We ran hybrid DFT (HSE06) on InGa2N3 (space group P3m1) (+1.2% biaxial strain in the (0001) plane) and found that its theoretical minimum direct energy gap is 1.537 eV. We ran hybrid DFT (HSE06) on Si₃GeSn₂ (space group P3m1, no. 156) and found that its theoretical bandgap energy is 0.41 eV.